First-principles data

Y5SbS5 in C2/m | r2SCAN+rVV10 | electric field gradient Vzz at Sb: 1.58 ×10²¹ V/m² | EFG asymmetry (Sb): 0.37 | absolute value of eQV_zz/h at the antimony nucleus: 20.8 MHz | maximum antimony nuclear quadrupole resonance (NQR) frequency: 6.08 MHz
Sr₂AgZn₃ in No. 44 | DFT (r2SCAN) | electric field gradient Vzz at Sr: -2.67 ×10²¹ V/m² | EFG asymmetry (Sr): 0.13 | absolute value of eQV_zz/h at the strontium nucleus: 19.7 MHz | maximum strontium nuclear quadrupole resonance (NQR) frequency: 3.28 MHz | electric field gradient Vzz at Ag: 9.68 ×10²¹ V/m² | EFG asymmetry (Ag): 0.07
Cu₁₃CrGe₃S₁₆ colusite | DFT (r2SCAN) | electric field gradient Vzz at Cr: 0.00 ×10²¹ V/m² | electric field gradient Vzz at Ge: 0.27 ×10²¹ V/m² | EFG asymmetry (Ge): 0.00 | absolute value of eQV_zz/h at the germanium nucleus: 1.30 MHz | maximum germanium nuclear quadrupole resonance (NQR) frequency: 0.217 MHz
TlCaTiBr₆ in No. 15 | r2SCAN+U+rVV10 | electric field gradient Vzz at Ti: 8.45 ×10²¹ V/m² | EFG asymmetry (Ti): 0.05 | absolute value of eQV_zz/h at the titanium nucleus: 50.5 MHz | maximum titanium nuclear quadrupole resonance (NQR) frequency: 10.8 MHz